rock-salt BaO [Fm-3m], +2.4% biaxial strain in the (001) plane
functional: SevenNet-l3i5 (machine-learned potential)
elastic strain energy: 9.068 meV per atom
mean in-plane stress (negative in compression): 2.583 GPa

CdZn$_7$Se$_2$Te$_6$ [Pmm2, orthorhombic], +1.6% (010) biaxial strain
functional: GGA-PBEsol
elastic strain energy: 4.092 meV per atom
mean in-plane stress (negative in compression): 1.492 GPa